amorphous InGaZnO4, O atom (neighbours Zn at 2.02 Å (which has 4 O), In at 2.20 Å (6 O), In at 2.23 Å (5 O), In at 2.31 Å (6 O); 2.59 Å from the defect) at an O vacancy holding one H (charge -1; as H on metal; the missing O was bonded to 2 In and 2 Zn; nearest metals In at 2.0 Å, Zn at 2.0 Å, In at 2.5 Å, Zn at 2.8 Å and Ga at 3.6 Å) by r2SCAN (remark: such values missed their lab check; a learned potential made the glass; it may ionize in a larger cell; metals trap two of the electrons, and in HSE06 such forms are almost never as stable as charge +1) -> nuclear quadrupole coupling constant C_Q of ¹⁷O 1.70 MHz, EFG tensor asymmetry 0.60